Computed values

- 4H-silicon carbide, Hg at the Si position, 4H polytype, charge 0, spin 1, on the hexagonal site of Si, about Cs symmetry, nucleus: Si with 4 C at 1.86 to 1.89 Å, 3.8 Å from the atom with the most spin, mean of 2 alike: PBEsol on HSE06 geometries (remark: rough, as it's sensitive to the k-mesh; the isotropic part lacks core polarization) Fermi-contact hyperfine coupling a for silicon-29 7.00 MHz, ²⁹Si dipolar hyperfine coupling T (A∥ = a_iso + 2T) -0.76 MHz